Calculated properties

crystal, system, functional, remark, result
wurtzite AlN, "nitrogen antisite on the aluminum site, charge -3, spin 1/2, about C1 symmetry, nucleus: Al with 5 N at 1.83 to 2.17 Å, 1.97 Å from the atom with the most spin", HSE06, -, ²⁷Al nuclear quadrupole coupling constant (NQCC) -7.75 MHz; quadrupolar asymmetry parameter η_Q 0.26; site spin magnetisation (Voronoi-cell integration) 0.001 electrons; s contribution to the site's PAW-sphere spin magnetisation -0.002 electrons; site-projected net spin of p character (PAW sphere) -0.003 electrons; N_d↑ − N_d↓ in the atom's PAW sphere 0.001 electrons
sapphire (Al2O3), "carbon substituting for oxygen adjacent to nitrogen substituting for oxygen, charge +2, spin 1/2, about C1 symmetry, nucleus: Al with 5 O at 1.86 to 2.00 Å and 1 N at 1.96 Å, 2.86 Å from the atom with the most spin", PBEsol on HSE06 geometries, "the sign means little, as η is near 1", ²⁷Al nuclear quadrupole coupling constant (NQCC) -2.73 MHz